HSE06 hybrid DFT run on AgIn₃Sb₂Te₂ (P4̄m2, no. 115) finished: computed band gap = 0.4 eV
Boltzmann equation in r²SCAN run on columbite-type zinc metavanadate finished: share of the lattice thermal conductivity that is tunnelling between modes at 300 K by the Boltzmann equation in r2SCAN = 22.50 %, ratio of the best direction's lattice thermal conductivity to the worst's at 300 K by the Boltzmann equation in r2SCAN = 1.86, lattice thermal conductivity in its worst direction at 300 K by the Boltzmann equation in r2SCAN = 2.35 W/(m K), mean width of the phonons, as a share of their frequency, at 300 K by the Boltzmann equation in r2SCAN = 2.89 %, mean lattice thermal conductivity at 300 K by the Boltzmann equation in r2SCAN = 3.20 W/(m K)